Calculated properties

## NbW3S4Se4 [P3m1]
DFT (PBE) results
N(E) within ~0.4 eV of E_F: 0.211 states/eV per atom